Relaxed structures from a DFT study of these cases:
- H2 adsorbed on a full inhibitor layer of butyltrihydroxysilane (bound by Si(nBu)(OH)3 + NH2* → SiC4H11O3* + NH3; 3.4 per nm²) on amorphous Si3N4 with 4.3 NH2 and 4.3 NH per nm²
- the reaction C4H11O3Si* + H2 → Si(nBu)(OH)3 + H* at a full inhibitor layer of butyltrihydroxysilane (bound by Si(nBu)(OH)3 + NH2* → SiC4H11O3* + NH3; 3.4 per nm²) on amorphous Si3N4 with 4.3 NH2 and 4.3 NH per nm²

They can include metastable forms and reference structures, such as a clean host or a free molecule. Learned potentials proposed many of the starting structures, and made any amorphous part.

A slab (C16H66N42O12Si35), relaxed in r2SCAN+rVV10 with the first 39 atoms held:
171
Lattice="10.7284 0 0 0.5929 10.8538 0 0 0 30" pbc="T T F"
H 2.188 4.547 6
H 5.754 2.33 6.18
H 10.494 4.261 6.169
H 3.997 7.335 6.398
H 6.981 8.052 6.417
H 3.483 2.948 6.589
H 6.258 10.457 6.727
H 5.228 4.859 6.786
Si 1.007 4.577 6.898
H 1.956 8.568 7.009
H 10.335 1.802 7.178
N 3.734 6.919 7.282
Si 5.192 1.868 7.478
N 3.711 2.662 7.536
N 8.811 6.255 7.483
H 2.967 10.382 7.474
N 5.474 0.144 7.553
H 8.732 0.884 7.606
H 11.187 8.916 7.608
N 0.959 6.191 7.706
Si 7.428 7.49 7.714
N 8.138 0.096 7.828
Si 4.791 5.75 7.882
Si 2.231 7.385 7.867
N 10.335 8.554 8.019
N 1.193 3.546 8.275
Si 10.277 6.88 8.401
N 3.258 10.443 8.433
Si 10.619 2.415 8.501
N 6.178 6.616 8.522
Si 6.697 0.455 8.707
N 6.376 2.136 8.839
Si 2.889 3.427 8.774
Si 9.291 9.658 8.783
Si 8.696 4.95 8.914
N 7.897 8.588 8.904
N 9.094 3.269 8.985
N 3.942 4.813 9.137
N 2.371 7.853 9.543
Si 2.263 0.797 9.616
N 0.547 1.145 9.552
Si 3.481 9.259 9.632
Si 7.492 3.031 9.841
N 9.782 5.976 9.785
N 7.276 4.748 9.897
N 3.078 2.268 10.005
N 4.981 8.637 9.984
Si 6.63 8.939 10.017
Si 6.415 6.201 10.221
N 7.107 10.54 10.334
N 9.652 10.541 10.292
Si 3.93 5.067 10.83
N 3.398 10.552 10.817
Si 10.525 0.286 10.883
Si 1.999 7.048 11.091
N 5.002 6.268 11.225
N 6.929 7.648 11.171
N 2.313 5.324 11.299
Si 10.029 5.75 11.444
N 7.757 2.452 11.456
Si 8.439 10.334 11.486
Si 3.64 2.445 11.64
N 4.647 3.779 11.649
Si 4.808 7.942 11.622
N 0.969 9.693 11.589
N 0.407 7.042 11.708
N 10.503 4.108 11.774
N 3.08 7.985 12.133
N 4.725 1.245 12.196
N 10.459 1.364 12.251
Si 9.405 2.782 12.285
Si 10.66 8.551 12.35
N 8.999 8.846 12.276
Si 4.345 10.708 12.275
Si 1.408 4.245 12.366
Si 6.432 1.727 12.515
N 8.723 6.049 12.513
N 2.196 2.701 12.587
H 4.997 4.073 12.555
Si 7.941 7.537 12.558
N 5.194 9.281 12.679
Si 2.157 9.354 12.79
N 7.305 0.307 12.867
H 6.111 9.444 13.067
Si 1.23 1.41 13.238
H 8.543 5.317 13.2
N 2.899 10.831 13.328
H 3.345 6.817 13.716
O 6.26 2.695 13.809
N 0.889 8.72 13.829
H 8.061 10.753 13.783
N 9.034 3.289 13.883
O 1.27 4.917 13.85
O 7.166 7.721 13.972
H 9.875 3.581 14.371
H 1.046 7.91 14.418
H 8.532 2.652 14.49
O 3.514 6.209 14.46
O 0.754 1.718 14.76
H 11.053 9.796 14.958
Si 2.25 5.374 15.086
Si 5.987 2.571 15.418
H 5.152 9.182 15.413
O 4.475 1.905 15.497
H 3.283 3.353 15.492
H 7.083 4.645 15.542
Si 7.361 8.311 15.498
O 8.11 9.78 15.479
H 3.068 10.742 15.5
H 9.076 9.893 15.645
O 10.733 10.435 15.668
H 5.369 4.909 15.762
O 2.84 4.11 15.905
H 11.091 6.794 15.88
H 7.122 0.659 15.975
Si 0.533 0.719 16.061
O 7.098 1.621 16.134
C 6.203 4.28 16.092
H 5.115 7.617 16.156
C 5.661 8.568 16.17
O 2.014 0.051 16.339
H 4.159 1.506 16.316
C 1.246 6.322 16.329
O 8.392 7.347 16.323
H 8.187 6.412 16.41
H 9.633 4.789 16.472
H 2.442 8.129 16.547
H 9.104 4.325 16.714
H 0.83 5.56 17.002
C 2.008 7.344 17.18
H 9.726 2.122 17.278
H 1.311 3.258 17.456
C 5.566 9.232 17.549
C 10.65 1.6 17.555
C 6.418 4.412 17.604
H 6.221 10.113 17.59
H 2.861 6.852 17.668
H 11.045 8.536 17.737
H 4.546 9.601 17.7
H 6.738 5.433 17.847
H 7.231 3.751 17.925
H 4.35 4.737 18.103
C 0.92 2.562 18.203
H 4.852 3.072 18.247
C 1.12 7.987 18.24
H 10.34 0.831 18.275
C 5.178 4.103 18.436
H 6.928 7.884 18.539
H 1.79 1.995 18.556
H 2.359 9.725 18.614
H 5.236 7.44 18.677
C 5.925 8.295 18.697
H 0.632 7.196 18.82
H 10.215 3.946 19.008
C 1.887 8.914 19.173
H 1.805 4.947 19.279
C 0.336 3.353 19.367
H 2.675 8.367 19.699
C 5.434 4.296 19.924
H 1.232 9.357 19.926
C 1.368 4.266 20.015
H 10.657 2.661 20.113
H 5.742 5.324 20.133
C 5.859 8.983 20.053
H 6.582 9.8 20.108
H 4.867 9.406 20.229
H 6.231 3.636 20.274
H 2.186 3.68 20.441
H 4.543 4.089 20.517
H 0.936 4.869 20.815
H 6.078 8.29 20.867

A slab (C16H66N42O12Si35), relaxed in r2SCAN+rVV10 with the first 39 atoms held:
171
Lattice="10.7284 0 0 0.5929 10.8538 0 0 0 30" pbc="T T F"
H 2.188 4.547 6
H 5.754 2.33 6.18
H 10.494 4.261 6.169
H 3.997 7.335 6.398
H 6.981 8.052 6.417
H 3.483 2.948 6.589
H 6.258 10.457 6.727
H 5.228 4.859 6.786
Si 1.007 4.577 6.898
H 1.956 8.568 7.009
H 10.335 1.802 7.178
N 3.734 6.919 7.282
Si 5.192 1.868 7.478
N 3.711 2.662 7.536
N 8.811 6.255 7.483
H 2.967 10.382 7.474
N 5.474 0.144 7.553
H 8.732 0.884 7.606
H 11.187 8.916 7.608
N 0.959 6.191 7.706
Si 7.428 7.49 7.714
N 8.138 0.096 7.828
Si 4.791 5.75 7.882
Si 2.231 7.385 7.867
N 10.335 8.554 8.019
N 1.193 3.546 8.275
Si 10.277 6.88 8.401
N 3.258 10.443 8.433
Si 10.619 2.415 8.501
N 6.178 6.616 8.522
Si 6.697 0.455 8.707
N 6.376 2.136 8.839
Si 2.889 3.427 8.774
Si 9.291 9.658 8.783
Si 8.696 4.95 8.914
N 7.897 8.588 8.904
N 9.094 3.269 8.985
N 3.942 4.813 9.137
N 2.371 7.853 9.543
Si 2.263 0.797 9.617
N 0.547 1.146 9.553
Si 3.481 9.259 9.632
Si 7.492 3.031 9.842
N 9.782 5.977 9.785
N 7.276 4.748 9.895
N 3.077 2.268 10.005
N 4.981 8.637 9.986
Si 6.629 8.938 10.016
Si 6.415 6.201 10.221
N 7.105 10.54 10.333
N 9.649 10.545 10.291
Si 3.931 5.066 10.83
N 3.398 10.551 10.817
Si 10.521 0.29 10.883
Si 2 7.045 11.089
N 5.003 6.267 11.226
N 6.928 7.649 11.172
N 2.314 5.323 11.298
Si 10.029 5.748 11.443
N 7.754 2.457 11.46
Si 8.437 10.335 11.485
Si 3.639 2.443 11.641
Si 4.809 7.941 11.624
N 0.968 9.695 11.585
N 4.645 3.778 11.651
N 0.408 7.042 11.706
N 10.503 4.105 11.769
N 3.08 7.983 12.132
N 4.726 1.244 12.194
N 10.455 1.365 12.255
Si 9.401 2.788 12.292
Si 10.659 8.551 12.344
N 9 8.848 12.273
Si 4.346 10.707 12.276
Si 1.406 4.24 12.361
Si 6.431 1.732 12.517
N 8.723 6.046 12.508
N 2.194 2.697 12.587
H 5 4.071 12.556
Si 7.946 7.534 12.555
N 5.194 9.278 12.684
Si 2.157 9.353 12.782
N 7.3 0.308 12.864
H 6.114 9.447 13.061
Si 1.228 1.407 13.238
H 8.56 5.327 13.215
N 2.898 10.827 13.326
H 3.316 6.819 13.734
O 6.259 2.698 13.816
O 1.262 4.91 13.844
N 0.889 8.718 13.825
H 8.06 10.758 13.781
N 9.029 3.307 13.884
O 7.178 7.717 13.973
H 9.86 3.591 14.393
H 1.051 7.902 14.404
H 8.47 2.719 14.486
O 3.47 6.238 14.502
O 0.753 1.702 14.764
H 11.049 9.777 14.95
Si 2.213 5.37 15.097
O 4.39 1.858 15.402
Si 5.908 2.524 15.408
H 5.055 8.858 15.372
H 3.049 10.684 15.43
H 3.242 3.352 15.488
Si 7.382 8.309 15.487
O 8.112 9.791 15.469
H 9.084 9.924 15.6
O 10.728 10.413 15.667
H 5.249 4.835 15.785
H 11.038 6.776 15.842
H 7.066 0.609 15.938
O 2.807 4.106 15.916
H 6.965 4.602 16.04
Si 0.546 0.684 16.05
O 6.998 1.562 16.136
H 4.044 1.412 16.184
C 5.982 4.161 16.239
O 8.384 7.226 16.204
C 5.695 8.54 16.206
C 1.172 6.298 16.326
O 2.615 10.843 16.286
H 5.308 7.556 16.489
H 2.382 8.089 16.569
H 9.069 4.854 16.798
H 0.726 5.531 16.972
H 5.845 10.535 17.016
H 8.706 7.422 17.087
H 9.135 4.264 17.248
C 1.928 7.31 17.193
H 9.844 2.148 17.329
C 5.578 9.532 17.367
H 1.491 3.119 17.476
C 10.731 1.553 17.578
H 2.764 6.808 17.696
H 10.976 8.528 17.73
H 4.532 9.591 17.686
C 5.748 4.053 17.751
H 4.784 3.564 17.947
H 4.941 6.015 18.048
C 1.086 2.426 18.218
H 6.518 3.411 18.195
H 6.685 5.929 18.191
C 1.041 7.97 18.244
H 10.381 0.791 18.285
H 7.507 9.201 18.275
H 1.928 1.79 18.519
C 5.757 5.405 18.451
C 6.449 9.209 18.575
H 2.287 9.707 18.582
H 0.55 7.188 18.838
H 6.217 8.2 18.931
H 10.489 3.85 19.134
H 2.108 4.776 19.237
C 1.815 8.909 19.16
H 5.932 0.371 19.362
C 0.61 3.222 19.427
H 2.605 8.368 19.689
C 6.259 10.219 19.698
H 1.168 9.369 19.91
C 1.721 4.093 20
C 5.621 5.295 19.963
H 5.215 10.242 20.021
H 0.233 2.538 20.196
H 4.689 4.794 20.234
H 2.558 3.479 20.341
H 6.444 4.716 20.389
H 5.62 6.276 20.443
H 6.874 9.982 20.568
H 1.379 4.691 20.847

A slab (C16H64N42O12Si35), relaxed in r2SCAN+rVV10 with the first 39 atoms held:
169
Lattice="10.7284 0 0 0.5929 10.8538 0 0 0 30" pbc="T T F"
H 2.188 4.547 6
H 5.754 2.33 6.18
H 10.494 4.261 6.169
H 3.997 7.335 6.398
H 6.981 8.052 6.417
H 3.483 2.948 6.589
H 6.258 10.457 6.727
H 5.228 4.859 6.786
Si 1.007 4.577 6.898
H 1.956 8.568 7.009
H 10.335 1.802 7.178
N 3.734 6.919 7.282
Si 5.192 1.868 7.478
N 3.711 2.662 7.536
N 8.811 6.255 7.483
H 2.967 10.382 7.474
N 5.474 0.144 7.553
H 8.732 0.884 7.606
H 11.187 8.916 7.608
N 0.959 6.191 7.706
Si 7.428 7.49 7.714
N 8.138 0.096 7.828
Si 4.791 5.75 7.882
Si 2.231 7.385 7.867
N 10.335 8.554 8.019
N 1.193 3.546 8.275
Si 10.277 6.88 8.401
N 3.258 10.443 8.433
Si 10.619 2.415 8.501
N 6.178 6.616 8.522
Si 6.697 0.455 8.707
N 6.376 2.136 8.839
Si 2.889 3.427 8.774
Si 9.291 9.658 8.783
Si 8.696 4.95 8.914
N 7.897 8.588 8.904
N 9.094 3.269 8.985
N 3.942 4.813 9.137
N 2.371 7.853 9.543
Si 2.262 0.797 9.615
N 0.546 1.144 9.551
Si 3.48 9.259 9.633
Si 7.492 3.031 9.842
N 9.782 5.977 9.786
N 7.276 4.748 9.896
N 3.079 2.267 10.002
N 4.98 8.638 9.982
Si 6.629 8.939 10.016
Si 6.414 6.202 10.222
N 7.106 10.54 10.334
N 9.65 10.538 10.292
Si 3.93 5.068 10.829
N 3.395 10.553 10.817
Si 10.522 0.286 10.883
Si 1.999 7.048 11.092
N 5.001 6.268 11.225
N 6.925 7.651 11.174
N 2.313 5.325 11.296
Si 10.027 5.752 11.447
N 7.757 2.456 11.459
Si 8.438 10.329 11.486
Si 3.642 2.444 11.636
N 4.647 3.779 11.648
Si 4.81 7.943 11.621
N 0.966 9.694 11.592
N 0.407 7.043 11.712
N 10.503 4.11 11.779
N 3.081 7.986 12.134
N 4.727 1.245 12.192
N 10.456 1.365 12.25
Si 9.404 2.786 12.291
N 8.996 8.844 12.28
Si 4.344 10.709 12.274
Si 1.411 4.243 12.363
Si 10.657 8.551 12.354
Si 6.433 1.729 12.513
N 8.719 6.049 12.514
N 2.196 2.697 12.579
H 4.996 4.072 12.555
Si 7.934 7.535 12.566
N 5.196 9.283 12.676
Si 2.156 9.354 12.79
N 7.299 0.303 12.864
H 6.12 9.46 13.041
Si 1.23 1.409 13.231
H 8.546 5.323 13.21
N 2.899 10.83 13.328
H 3.34 6.825 13.721
O 6.261 2.695 13.812
N 0.889 8.722 13.834
H 8.084 10.76 13.779
N 9.034 3.29 13.891
O 1.288 4.906 13.85
O 7.152 7.71 13.977
H 9.874 3.583 14.38
H 1.048 7.912 14.422
H 8.527 2.654 14.493
O 3.515 6.226 14.471
O 0.752 1.724 14.749
H 11.057 9.805 14.968
Si 2.27 5.355 15.086
H 5.1 9.181 15.271
Si 5.986 2.48 15.411
H 3.303 3.323 15.448
O 4.471 1.819 15.461
Si 7.309 8.314 15.503
O 8.148 9.728 15.454
H 3.045 10.738 15.488
H 5.585 4.873 15.743
H 9.108 9.838 15.653
O 10.731 10.442 15.678
H 7.151 0.551 15.895
O 2.897 4.09 15.88
H 0.39 6.771 15.883
Si 0.525 0.736 16.056
O 7.112 1.51 16.069
C 5.611 8.709 16.121
H 7.22 4.364 16.17
O 2.001 0.059 16.331
H 4.147 1.4 16.267
C 6.156 4.1 16.27
C 1.252 6.27 16.342
H 5.05 7.781 16.286
O 8.219 7.296 16.399
H 2.473 8.048 16.59
H 7.803 6.492 16.722
H 0.8 5.5 16.983
H 9.857 2.337 17.186
C 2.032 7.26 17.214
H 6.177 10.501 17.203
C 5.535 9.624 17.353
C 10.67 1.681 17.523
H 1.583 3.092 17.467
H 4.512 10.001 17.45
C 5.756 4.054 17.749
H 2.882 6.747 17.686
H 4.672 3.913 17.82
H 11.079 8.45 17.806
H 5.761 6.186 17.932
H 10.206 0.982 18.229
C 1.042 2.497 18.209
H 6.223 3.193 18.242
C 1.17 7.907 18.292
C 6.144 5.326 18.492
H 7.239 5.416 18.5
H 1.782 1.814 18.643
H 6.93 8.528 18.589
H 2.42 9.648 18.597
C 5.926 8.963 18.668
H 10.491 4.093 18.869
H 0.701 7.12 18.894
H 5.242 8.129 18.86
H 2.14 4.862 19.141
C 1.963 8.85 19.187
C 0.525 3.43 19.298
H 2.766 8.316 19.704
H 6.57 10.771 19.675
C 5.873 9.943 19.831
C 1.643 4.263 19.91
H 4.532 5.365 19.936
C 5.624 5.378 19.921
H 1.33 9.311 19.949
H 4.87 10.368 19.932
H 10.747 2.847 20.075
H 2.402 3.622 20.366
H 5.957 6.281 20.437
H 5.973 4.517 20.496
H 1.274 4.944 20.68
H 6.13 9.464 20.777

A slab (C12H54N42O9Si34), relaxed in r2SCAN+rVV10 with the first 39 atoms held:
151
Lattice="10.7284 0 0 0.5929 10.8538 0 0 0 30" pbc="T T F"
H 2.188 4.547 6
H 5.754 2.33 6.18
H 10.494 4.261 6.169
H 3.997 7.335 6.398
H 6.981 8.052 6.417
H 3.483 2.948 6.589
H 6.258 10.457 6.727
H 5.228 4.859 6.786
Si 1.007 4.577 6.898
H 1.956 8.568 7.009
H 10.335 1.802 7.178
N 3.734 6.919 7.282
Si 5.192 1.868 7.478
N 3.711 2.662 7.536
N 8.811 6.255 7.483
H 2.967 10.382 7.474
N 5.474 0.144 7.553
H 8.732 0.884 7.606
H 11.187 8.916 7.608
N 0.959 6.191 7.706
Si 7.428 7.49 7.714
N 8.138 0.096 7.828
Si 4.791 5.75 7.882
Si 2.231 7.385 7.867
N 10.335 8.554 8.019
N 1.193 3.546 8.275
Si 10.277 6.88 8.401
N 3.258 10.443 8.433
Si 10.619 2.415 8.501
N 6.178 6.616 8.522
Si 6.697 0.455 8.707
N 6.376 2.136 8.839
Si 2.889 3.427 8.774
Si 9.291 9.658 8.783
Si 8.696 4.95 8.914
N 7.897 8.588 8.904
N 9.094 3.269 8.985
N 3.942 4.813 9.137
N 2.371 7.853 9.543
Si 2.259 0.798 9.611
N 0.542 1.141 9.553
Si 3.476 9.26 9.632
Si 7.495 3.032 9.838
N 9.789 5.974 9.786
N 7.274 4.747 9.893
N 3.082 2.265 9.999
N 4.975 8.636 9.987
Si 6.625 8.933 10.011
Si 6.411 6.201 10.218
N 7.105 10.536 10.336
N 9.654 10.52 10.299
Si 3.927 5.075 10.831
N 3.395 10.558 10.808
Si 10.529 0.269 10.889
Si 1.993 7.07 11.114
N 6.944 7.638 11.145
N 5 6.275 11.23
N 2.317 5.34 11.319
Si 10.039 5.749 11.445
N 7.769 2.455 11.454
Si 8.438 10.313 11.487
Si 3.647 2.447 11.629
N 4.656 3.78 11.635
Si 4.787 7.948 11.629
N 0.976 9.685 11.605
N 0.401 7.05 11.733
N 10.514 4.106 11.775
N 4.727 1.247 12.212
N 3.074 8.002 12.164
N 10.46 1.357 12.251
Si 9.422 2.781 12.286
N 8.98 8.835 12.307
Si 4.336 10.706 12.256
Si 1.418 4.243 12.374
Si 10.653 8.561 12.394
Si 6.447 1.735 12.496
H 4.997 4.073 12.547
N 8.722 6.028 12.501
Si 7.928 7.508 12.539
N 2.211 2.701 12.575
N 5.208 9.29 12.668
N 7.301 0.304 12.86
Si 2.135 9.371 12.855
H 6.15 9.492 12.969
Si 1.238 1.409 13.237
H 8.535 5.302 13.19
N 2.922 10.849 13.334
O 6.286 2.703 13.795
H 3.369 6.715 13.812
H 8.07 10.765 13.775
N 9.07 3.267 13.897
O 1.262 4.866 13.877
O 7.088 7.616 13.926
N 0.842 8.8 13.865
H 9.882 3.64 14.377
H 8.564 2.648 14.517
O 3.516 6.093 14.547
H 0.814 1.742 14.609
H 0.948 8.095 14.58
H 4.007 1.269 14.897
Si 2.192 5.327 15.15
H 4.957 8.968 15.183
Si 5.915 2.469 15.374
H 9.061 9.468 15.434
O 4.357 1.94 15.494
Si 7.2 8.181 15.458
O 8.102 9.578 15.469
H 3.198 3.331 15.73
H 10.975 6.712 15.735
H 5.455 4.823 15.763
H 7.046 0.494 15.895
O 7.004 1.453 16.029
O 2.675 4.08 16.059
C 5.504 8.588 16.054
H 7.098 4.357 16.225
H 2.357 8.191 16.17
C 6.041 4.059 16.29
C 1.146 6.381 16.272
H 5.005 7.642 16.298
O 8.089 7.143 16.354
H 7.735 6.259 16.486
C 1.843 7.582 16.925
H 5.842 10.536 16.942
H 10.799 8.783 17.036
H 0.76 5.72 17.056
C 5.397 9.576 17.222
H 4.339 9.79 17.41
H 1.981 10.328 17.529
H 2.637 7.227 17.594
C 0.88 8.469 17.707
H 4.6 3.509 17.803
C 5.599 3.955 17.755
H 4.882 5.964 17.899
H 6.27 3.277 18.293
H 7.088 8.841 18.343
C 1.552 9.694 18.309
H 6.547 5.774 18.422
C 5.556 5.304 18.459
H 11.127 7.874 18.49
C 6.038 9.099 18.52
H 5.55 8.174 18.843
H 0.846 10.3 18.88
H 2.362 9.402 18.983
H 5.878 0.208 19.324
C 5.944 10.151 19.617
H 4.904 10.422 19.813
C 5.092 5.203 19.904
H 4.088 4.775 19.959
H 5.067 6.18 20.39
H 5.757 4.559 20.484
H 6.381 9.798 20.553

A slab (C12H54N42O9Si34), relaxed in r2SCAN+rVV10 with the first 39 atoms held:
151
Lattice="10.7284 0 0 0.5929 10.8538 0 0 0 30" pbc="T T F"
H 2.188 4.547 6
H 5.754 2.33 6.18
H 10.494 4.26 6.169
H 3.997 7.335 6.398
H 6.981 8.052 6.418
H 3.483 2.948 6.589
H 6.258 10.457 6.727
H 5.228 4.858 6.786
Si 1.007 4.578 6.898
H 1.956 8.568 7.009
H 10.335 1.802 7.178
N 3.734 6.919 7.282
Si 5.192 1.868 7.478
N 3.711 2.662 7.536
N 8.811 6.255 7.483
H 2.967 10.382 7.474
N 5.474 0.144 7.553
H 8.732 0.884 7.606
H 11.187 8.916 7.608
N 0.959 6.191 7.706
Si 7.428 7.49 7.714
N 8.138 0.096 7.828
Si 4.791 5.75 7.882
Si 2.231 7.385 7.867
N 10.335 8.554 8.019
N 1.193 3.546 8.275
Si 10.277 6.88 8.401
N 3.258 10.443 8.433
Si 10.619 2.415 8.501
N 6.178 6.616 8.522
Si 6.696 0.455 8.708
N 6.376 2.136 8.839
Si 2.89 3.427 8.774
Si 9.291 9.658 8.783
Si 8.696 4.95 8.914
N 7.897 8.588 8.904
N 9.094 3.269 8.985
N 3.942 4.813 9.137
N 2.371 7.853 9.543
Si 2.259 0.798 9.61
N 0.542 1.142 9.554
Si 3.476 9.26 9.631
Si 7.495 3.032 9.837
N 9.788 5.974 9.786
N 7.274 4.747 9.893
N 3.081 2.265 9.999
N 4.975 8.636 9.987
Si 6.625 8.933 10.011
Si 6.411 6.201 10.218
N 7.106 10.535 10.337
N 9.654 10.519 10.299
Si 3.927 5.075 10.831
N 3.394 10.558 10.807
Si 10.529 0.268 10.889
Si 1.994 7.07 11.114
N 6.945 7.638 11.146
N 5 6.275 11.23
N 2.317 5.34 11.319
Si 10.039 5.75 11.445
N 7.769 2.455 11.453
Si 8.438 10.311 11.488
Si 3.648 2.447 11.628
N 4.657 3.78 11.635
Si 4.787 7.948 11.629
N 0.976 9.685 11.607
N 0.401 7.05 11.735
N 10.514 4.106 11.772
N 4.727 1.247 12.211
N 3.074 8.002 12.164
N 10.459 1.357 12.251
Si 9.421 2.782 12.285
N 8.981 8.834 12.308
Si 4.336 10.706 12.255
Si 1.418 4.242 12.371
Si 10.655 8.56 12.397
Si 6.447 1.734 12.495
H 4.999 4.072 12.546
N 8.722 6.028 12.501
Si 7.928 7.507 12.541
N 2.211 2.701 12.573
N 5.208 9.291 12.668
N 7.297 0.301 12.859
Si 2.136 9.371 12.856
H 6.151 9.496 12.964
Si 1.238 1.41 13.236
H 8.535 5.301 13.189
N 2.922 10.85 13.334
O 6.287 2.701 13.795
H 3.358 6.719 13.822
H 8.082 10.773 13.776
N 9.069 3.27 13.895
O 1.258 4.862 13.874
O 7.088 7.616 13.928
N 0.846 8.798 13.867
H 9.882 3.643 14.375
H 8.561 2.654 14.515
H 0.814 1.742 14.608
O 3.501 6.101 14.561
H 0.953 8.092 14.581
H 4.005 1.267 14.891
Si 2.18 5.323 15.153
H 4.95 8.987 15.171
Si 5.913 2.466 15.372
O 4.355 1.939 15.488
Si 7.188 8.184 15.46
H 9.056 9.462 15.46
O 8.098 9.577 15.477
H 3.195 3.33 15.728
H 10.96 6.712 15.727
H 5.452 4.819 15.758
H 7.042 0.49 15.897
O 7.001 1.45 16.028
C 5.489 8.6 16.044
O 2.666 4.075 16.059
H 7.092 4.354 16.229
H 2.329 8.173 16.228
C 6.035 4.056 16.289
C 1.118 6.363 16.273
H 4.984 7.655 16.279
O 8.062 7.143 16.366
H 7.698 6.264 16.504
H 5.82 10.544 16.942
H 0.713 5.688 17.037
C 1.813 7.543 16.964
H 10.767 8.738 17.108
C 5.379 9.581 17.217
H 4.32 9.789 17.407
H 2.605 7.167 17.625
H 1.945 10.271 17.643
H 4.586 3.507 17.794
C 5.584 3.954 17.751
C 0.849 8.406 17.769
H 4.87 5.965 17.879
H 6.253 3.279 18.296
H 7.078 8.861 18.336
H 6.527 5.774 18.427
C 1.52 9.614 18.405
C 5.534 5.306 18.45
H 11.098 7.789 18.537
C 6.023 9.099 18.511
H 5.549 8.161 18.821
H 0.816 10.203 18.995
H 2.334 9.305 19.068
H 5.816 0.209 19.34
C 5.908 10.133 19.623
H 4.862 10.374 19.826
H 4.042 4.785 19.928
C 5.048 5.21 19.889
H 5.017 6.189 20.371
H 5.703 4.568 20.481
H 6.358 9.779 20.552
